[r²SCAN-D4/SMD//B3LYP-D4] aqueous oxidation of the Si-H bond of Si(SiH3)(CH3)(OH)-H (a cluster model of silicon with carbon) by peracetic acid, stepwise oxidative pathway, 1 M etchant, 3 added explicit waters (remark: this method missed its lab check; the change with temperature is unreliable; a lower path may exist): base-10 logarithm of the per-bond Eyring rate in s⁻¹ at 80 °C and an etchant concentration of 1 mol L⁻¹ = -1.8
[r²SCAN-D4/SMD//B3LYP-D4] aqueous cleavage of the Si-Si bond of SiH3-SiH3 (a cluster model of silicon) by acid hydrolysis with H3O⁺, extra explicit H2O: 3, etchant: 1 mol/L, pathway: direct, no adduct (remark: this method missed its lab check; the change with temperature is unreliable; probably too high, as the hydronium must stay beside the bond): base-10 logarithm of the per-bond Eyring rate in s⁻¹ at 80 °C and an etchant concentration of 1 mol L⁻¹ = -12.3, base-10 logarithm of the per-bond Eyring rate in s⁻¹ at 160 °C and an etchant concentration of 1 mol L⁻¹ = -9.3
[r²SCAN-D4/SMD//B3LYP-D4] [Ga(OH)3-OSi(OH)3]⁻ + HF2⁻ reaction (Ga–O bond cleavage, aqueous, cluster model of Ga silicate), 3 additional explicit water molecules, 1 M etchant, pathway in which the metal first binds the incoming group (remark: this method missed its lab check; the change with temperature is unreliable; continuum solvation is poor at so high a charge; the metal has fewer neighbors than in many solids, so may react far more easily than its film; the metal may hold too few waters; ωB97M-V's barriers on metals are below measured ones; forms with a further bridge, which can be much lower, were left out): base-10 logarithm of the per-bond Eyring rate in s⁻¹ at 80 °C and an etchant concentration of 1 mol L⁻¹ = 6.6
[r²SCAN-D4/SMD//B3LYP-D4] aqueous Si-Br hydrolysis on post-halogen-etch Si (SiH2(SiH3)-Br cluster) with H3O⁺ as the acid, 3 additional explicit water molecules, 1 M etchant, associative mechanism (remark: this method missed its lab check; the change with temperature is unreliable; rough, as its top isn't a saddle; probably too high, as the hydronium must stay beside the bond): base-10 logarithm of the per-bond Eyring rate in s⁻¹ at 80 °C and an etchant concentration of 1 mol L⁻¹ = 3.3, base-10 logarithm of the per-bond Eyring rate in s⁻¹ at 160 °C and an etchant concentration of 1 mol L⁻¹ = 3.5
[PBE0-D3(BJ)/SMD//B3LYP-D4] the aqueous cleavage of the Si-O bond of Si((CH2)3NH2)(OH)2-OSiH3 (a cluster model of a low-k film or a silane's monolayer) by HF with H3O⁺, 3 further explicit waters, etchant at 1 mol/L, its parts already together, associative path (remark: this method missed its lab check; the change with temperature is unreliable): log10(k_Eyring/s⁻¹) per bond at 80 °C with 1 mol/L pre-associated etchant = 5.6
[PBE0-D3(BJ)/SMD//B3LYP-D4] the aqueous cleavage of the Si-N bond of Si(OH)3-N(SiH3)2 (a cluster model of silicon nitride) by F⁻, 3 further explicit waters, etchant at 1 mol/L, associative path (remark: this method missed its lab check; the change with temperature is unreliable; ωB97M-V's Si-N barriers are far below those from measured etch rates): base-10 logarithm of the per-bond Eyring rate in s⁻¹ at 80 °C and an etchant concentration of 1 mol L⁻¹ = -0.9
[ωB97M-V/C-PCM//B3LYP-D4] aqueous cleavage of the Si-Si bond of SiH(OH)-SiH2 in the ring SiH(OH)(SiH2)3 (a cluster model of amorphous silicon) by OH⁻, 3 additional explicit water molecules, 1 M etchant, associative mechanism (remark: this method missed its lab check; the change with temperature is unreliable): base-10 logarithm of the per-bond Eyring rate in s⁻¹ at 80 °C and an etchant concentration of 1 mol L⁻¹ = 5.8
[r²SCAN-D4/SMD//B3LYP-D4] the aqueous cleavage of the Si-C bond of Si(OH)3-CH2SiH3 (a cluster model of SiC or SiCO) by HF2⁻, 1 further explicit water, etchant at 1 mol/L, associative path (remark: this method missed its lab check; the change with temperature is unreliable; B3LYP-D4 and ωB97M-V disagree, so the saddle may be misplaced; with so few waters the separated reactants lie too high, so the etchant seems too reactive): base-10 logarithm of the per-bond Eyring rate in s⁻¹ at 80 °C and an etchant concentration of 1 mol L⁻¹ = -6.6
[r²SCAN-D4/SMD//B3LYP-D4] F⁻-assisted hydrolysis of the Si–N bond in the silicon nitride cluster model Si(OH)3-NHSiH3 in aqueous solution, extra explicit H2O: 3, etchant: 1 mol/L, pathway: direct, no adduct (remark: this method missed its lab check; the change with temperature is unreliable; ωB97M-V's Si-N barriers are far below those from measured etch rates): base-10 logarithm of the per-bond Eyring rate in s⁻¹ at 80 °C and an etchant concentration of 1 mol L⁻¹ = 1.4
[ωB97M-V/C-PCM//B3LYP-D4] cleavage of the Si–O bond by aqueous H2F3⁻ in the Si(OH)2F-OSiH3 cluster model of SiO2, 3 additional explicit water molecules, 1 M etchant, associative mechanism (remark: this method missed its lab check; the change with temperature is unreliable): base-10 logarithm of the per-bond Eyring rate in s⁻¹ at 80 °C and an etchant concentration of 1 mol L⁻¹ = 5.0
[ωB97M-V/C-PCM//B3LYP-D4] the aqueous cleavage of the Ge-Ge bond of GeH(OH)2-GeH3 (a cluster model of germanium) by F⁻, 3 further explicit waters, etchant at 1 mol/L, associative path (remark: this method missed its lab check; the change with temperature is unreliable; ωB97M-V's barriers for Ge and SiGe are far above those from measured etch rates): base-10 logarithm of the per-bond Eyring rate in s⁻¹ at 80 °C and an etchant concentration of 1 mol L⁻¹ = -2.7
[r²SCAN-D4/SMD//B3LYP-D4] breaking of the Si-O bond in a cluster model of SiO2, Si(OH)3-OSiF3, by HF with H3O⁺ participation in the aqueous phase, 3 extra explicit H2O, [preassociated etchant] = 1 M, associative mechanism (remark: this method missed its lab check; the change with temperature is unreliable): log10(k_Eyring/s⁻¹) per bond at 80 °C with 1 mol/L pre-associated etchant = 4.6